At the r2SCAN+rVV10 level, Rb$_{2}$SbBrCl$_{4}$ (space group P1) shows a density of 3.38 g/cm³, an energy above competing phases of 20 meV/atom and a cohesive energy of 3.03 eV/atom. At the r2SCAN+rVV10 level, RbBr (rubidium bromide) (space group P6$_{3}$/mmc) shows a density of 3.42 g/cm³, an energy above competing phases of 28 meV/atom and a cohesive energy of 3.11 eV/atom. Experiment gives RbBr (Fm-3m) a density of 3.4 g/cm³ and a cohesive energy of 141.6 kcal/mol (298 K). According to r2SCAN+rVV10, CaH$_{4}$B$_{2}$O$_{6}$ (space group C2/c) has a density of 2.59 g/cm³, an energy above competing phases of -3 meV/atom and a cohesive energy of 5.29 eV/atom. In experiments on it, the density is 2.54 g/cm³ (vimsite). At the r2SCAN+rVV10 level, Ca$_{2}$PbCl$_{6}$ (space group R$\bar{3}$m) shows a density of 3.23 g/cm³, an energy above competing phases of 59 meV/atom and a cohesive energy of 4.01 eV/atom. At the r2SCAN+U level, Al$_{2}$Mo$_{3}$O$_{12}$ (aluminum molybdate) (space group R$\bar{3}$c) shows a density of 3.24 g/cm³ and an energy above competing phases of -24 meV/atom. According to r2SCAN+U, rutile-type cobalt(II) fluoride has a density of 4.59 g/cm³ and an energy above competing phases of -469 meV/atom. Experiment gives it a density of 4.592 g/cm³ (rutile, 298 K, X-ray density). At the DFT (r2SCAN) level, Hf$_{6}$Pt$_{2}$As (space group P$\bar{6}$2m) shows a density of 14.48 g/cm³, an energy above competing phases of 101 meV/atom, a cohesive energy of 6.59 eV/atom and a states at Fermi level of 0.89 per eV per atom. At the r2SCAN+rVV10 level, BaNiO3-type barium zirconium selenide shows a density of 5.46 g/cm³, an energy above competing phases of 76 meV/atom, a cohesive energy of 5.15 eV/atom and a states at Fermi level of 0.04 per eV per atom. At the r2SCAN+rVV10 level, AgCd$_{2}$InSe$_{4}$ (space group Pc) shows a density of 5.66 g/cm³, an energy above competing phases of 4 meV/atom and a cohesive energy of 3.02 eV/atom. According to r2SCAN+rVV10, H$_{3}$AsO$_{4}$ (space group P1) (nonmagnetic calculation) has a density of 3.41 g/cm³ and a cohesive energy of 3.82 eV/atom. At the r2SCAN+U level, FeSbOF$_{6}$ (space group Imma) shows a density of 3.52 g/cm³ and an energy above competing phases of 96 meV/atom. According to r2SCAN+rVV10, K$_{2}$Sc$_{2}$GeSe$_{5}$ (space group R3m) has a density of 4.19 g/cm³, an energy above competing phases of 27 meV/atom and a cohesive energy of 4.32 eV/atom.